In experiments on MgO (Fm-3m), the ionisation energy is 9.1 eV (UPS). Calculations on the (110) magnesia surface (9.0 Å thick film) with PBE0@PBE yield a valence band maximum below the vacuum level of 6.41 eV. Calculations on a (010) surface slab of GaAl2N3 (t_film ≈ 14 Å, surface ∥ parent {110}_cubic, outermost Al → Y) with GGA-PBEsol yield a valence band maximum below the vacuum level of 2.95 eV. With DFT-LDA, we obtain for the (100) Pb2SnSe3 surface in I4/mmm, #139 (4.3 Å thick film) a valence band maximum below the vacuum level of 5.02 eV. With DFT-LDA, we obtain for a sheet of GeSb2SeTe3 (remark: doubtful) a valence band maximum below the vacuum level of 4.63 eV.